{"compound": "O₄SeSiSm₂", "space_group": "Pbcm", "system": "at a temperature of 300 K", "method": "DFT-r2SCAN", "cubic anharmonic force as a percentage of the harmonic force at classical thermal displacements": 14, "% of heat-carrying phonon scattering from 4ph processes": 5, "Wigner coherence term as a percentage of total κ_L": 9}
{"compound": "HgNd₂O₄", "space_group": "C2/m", "system": "at a temperature of 600 K", "method": "DFT-r2SCAN", "cubic anharmonic force as a percentage of the harmonic force at classical thermal displacements": 23, "% of heat-carrying phonon scattering from 4ph processes": 9, "Wigner coherence term as a percentage of total κ_L": 13}
{"compound": "beryllium sulphide", "space_group": "P6₃mc", "system": "at a temperature of 600 K", "method": "DFT-r2SCAN", "cubic anharmonic force as a percentage of the harmonic force at classical thermal displacements": 21, "% of heat-carrying phonon scattering from 4ph processes": 10, "Wigner coherence term as a percentage of total κ_L": 5}
{"compound": "La2HfO5", "space_group": "C2/c", "system": "at 300 K", "method": "DFT-r2SCAN", "cubic anharmonic force as a percentage of the harmonic force at classical thermal displacements": 14, "% of heat-carrying phonon scattering from 4ph processes": 9, "Wigner coherence term as a percentage of total κ_L": 19}
{"compound": "As₄Sr₃", "space_group": "Fdd2", "system": "at a temperature of 600 K", "method": "r2SCAN+rVV10", "cubic anharmonic force as a percentage of the harmonic force at classical thermal displacements": 30, "% of heat-carrying phonon scattering from 4ph processes": 8, "Wigner coherence term as a percentage of total κ_L": 19}
{"compound": "BaSSe₂", "space_group": "P4̄2₁m", "system": "at a temperature of 300 K", "method": "r2SCAN+rVV10", "cubic anharmonic force as a percentage of the harmonic force at classical thermal displacements": 22, "% of heat-carrying phonon scattering from 4ph processes": 10, "Wigner coherence term as a percentage of total κ_L": 7}
{"compound": "Hf₅Te₄", "space_group": "I4/m", "system": "at a temperature of 300 K", "method": "DFT-r2SCAN", "cubic anharmonic force as a percentage of the harmonic force at classical thermal displacements": 16, "% of heat-carrying phonon scattering from 4ph processes": 3, "Wigner coherence term as a percentage of total κ_L": 3}
{"compound": "Fe₄La₃O₁₂Y", "space_group": "Pm", "system": "at a temperature of 300 K", "method": "r2SCAN+U", "cubic anharmonic force as a percentage of the harmonic force at classical thermal displacements": 14, "% of heat-carrying phonon scattering from 4ph processes": 6, "Wigner coherence term as a percentage of total κ_L": 13}
{"compound": "O₇Sm₃Ta", "space_group": "C222₁", "system": "at a temperature of 300 K", "method": "DFT-r2SCAN", "cubic anharmonic force as a percentage of the harmonic force at classical thermal displacements": 15, "% of heat-carrying phonon scattering from 4ph processes": 15, "Wigner coherence term as a percentage of total κ_L": 18}
{"compound": "InNOZn", "space_group": "Pca2₁", "system": "at a temperature of 300 K", "method": "DFT-r2SCAN", "cubic anharmonic force as a percentage of the harmonic force at classical thermal displacements": 20, "% of heat-carrying phonon scattering from 4ph processes": 8, "Wigner coherence term as a percentage of total κ_L": 1}
{"compound": "Mn₂O₅V", "space_group": "C2/c", "system": "at a temperature of 300 K", "method": "r2SCAN+U", "cubic anharmonic force as a percentage of the harmonic force at classical thermal displacements": 16, "% of heat-carrying phonon scattering from 4ph processes": 12, "Wigner coherence term as a percentage of total κ_L": 18}
{"compound": "AsCdCeO", "space_group": "P4/nmm", "system": "at a temperature of 300 K", "method": "DFT-r2SCAN", "cubic anharmonic force as a percentage of the harmonic force at classical thermal displacements": 18, "% of heat-carrying phonon scattering from 4ph processes": 13, "Wigner coherence term as a percentage of total κ_L": 7}
{"compound": "Mg4Te3Se", "space_group": "P-4m2", "system": "at 300 K", "method": "r2SCAN+rVV10", "cubic anharmonic force as a percentage of the harmonic force at classical thermal displacements": 22, "% of heat-carrying phonon scattering from 4ph processes": 16, "Wigner coherence term as a percentage of total κ_L": 1}
{"compound": "F₂O₃TeZn₂", "space_group": "Pnma", "system": "at a temperature of 300 K", "method": "DFT-r2SCAN", "cubic anharmonic force as a percentage of the harmonic force at classical thermal displacements": 17, "% of heat-carrying phonon scattering from 4ph processes": 6, "Wigner coherence term as a percentage of total κ_L": 21}
{"compound": "BiCoTi", "space_group": "F4̄3m", "system": "at a temperature of 300 K", "method": "DFT-r2SCAN", "cubic anharmonic force as a percentage of the harmonic force at classical thermal displacements": 14, "% of heat-carrying phonon scattering from 4ph processes": 12, "Wigner coherence term as a percentage of total κ_L": 0.00}
{"compound": "Ca₂MnN₄W", "space_group": "Pmn2₁", "system": "at a temperature of 300 K", "method": "DFT-r2SCAN", "cubic anharmonic force as a percentage of the harmonic force at classical thermal displacements": 15, "% of heat-carrying phonon scattering from 4ph processes": 4, "Wigner coherence term as a percentage of total κ_L": 3}